DFT results

rev-vdW-DF2//r²SCAN+rVV10 predicts that adsorbed W(CO)6 on CH3-terminated amorphous SiO2, with 4.1 CH3 per nm² bonded to surface Si (coverage 0.69 per nm², intact) (remark: not checked against measurements; one small patch, and a learned potential made the glass) has an adsorption energy E_ads (negative = exothermic) of -0.46 eV. RPBE-D3//r²SCAN+rVV10 predicts that acetylacetone (enol) adsorbed on amorphous Si3N4 with 4.3 NH2 and 4.3 NH per nm² (coverage 0.86 per nm², intact) (remark: not checked against measurements; one small patch, and a learned potential made the glass; the surface is metastable, as it has a lower form) has an adsorption energy E_ads (negative = exothermic) of -0.71 eV. r²SCAN+rVV10//rev-vdW-DF2 predicts that CH2CHCCH on Ru(10-11) (remark: the same calculation in rev-vdW-DF2 missed its lab check) has an E_ads (negative if bound) of -4.65 eV and a ΔE_form (ref. CH4(g) and H2(g)) of 2.98 eV. r²SCAN+rVV10 predicts that octafluorocyclobutane adsorbed on bare θ-TaN(0001), ending in Ta (coverage 1.12 per nm², intact) (remark: this method missed its lab check; the surface is metastable, as it has a lower form; at best metastable, as a reacted form is lower in r2SCAN+rVV10) has an adsorption energy E_ads (negative = exothermic) of -0.37 eV. HSE06-D3//r²SCAN+rVV10 predicts that the MoF6/amorphous InGaZnO4 adsorption system with a bare substrate (coverage 0.86 per nm², intact) (remark: not checked against measurements; partly dissociated, with a bond stretched by over 18%; one small patch, and a learned potential made the glass; a bond of the surface opens) has an adsorption energy E_ads (negative = exothermic) of -2.57 eV. r²SCAN+rVV10 gives H2S adsorbed on fluorinated anatase TiO2(001), with 4.7 terminal F per nm² (coverage 0.78 per nm², intact) (remark: not checked against measurements; the real surface's reconstruction is left out) an adsorption energy E_ads (negative = exothermic) of -0.66 eV. ωB97M-V//r²SCAN+rVV10 predicts that NiCp2 adsorbed on amorphous Al2O3 with 7.2 OH per nm² (coverage 0.90 per nm², intact) (remark: not checked against measurements; one small patch, and a learned potential made the glass; the surface is metastable, as it has a lower form) has an adsorption energy E_ads (negative = exothermic) of -0.92 eV. ωB97M-V//r²SCAN+rVV10 predicts that N2O on F-terminated monoclinic ZrO2(-111), 18.0 F per nm² (coverage 0.75 per nm², intact) (remark: not checked against measurements; the surface is metastable, as it has a lower form) has an adsorption energy E_ads (negative = exothermic) of -0.44 eV. ωB97M-V//r²SCAN+rVV10 gives atomic O adsorbed on 4H-SiC(0001), with one OH on each top Si atom (coverage 1.02 per nm²) (remark: not checked against measurements; an idealized termination; at best metastable, as a reacted form is lower in r2SCAN+rVV10) an adsorption energy E_ads (negative = exothermic) of -0.32 eV and an adsorption energy referenced to half a gas-phase O2 molecule of 2.36 eV. RPBE-D3//r²SCAN+rVV10 predicts that C2H4 adsorbed on the amorphous HfO2 surface carrying 6.7 OH per square nanometre (coverage 0.84 per nm², intact) (remark: not checked against measurements; one small patch, and a learned potential made the glass) has an adsorption energy E_ads (negative = exothermic) of -0.48 eV. rev-vdW-DF2 predicts that CO2 on O-precovered Mo(110) (10.7 O/nm²) (1.12 nm² cell) (remark: this method missed its lab check on clean surfaces; the layer has a lower arrangement that the search missed) has an E_ads (negative if bound) of -0.36 eV and a change in adsorption energy relative to the clean surface (positive = weaker binding) of 1.19 eV. ωB97M-V//r²SCAN+rVV10 predicts that AsH3 adsorbed on bare Ge(100), with buckled dimers (p(2×2)) (coverage 0.78 per nm², intact) (remark: the same calculation in r2SCAN+rVV10 missed its lab check; at best metastable, as a reacted form is lower in r2SCAN+rVV10) has an adsorption energy E_ads (negative = exothermic) of -0.83 eV.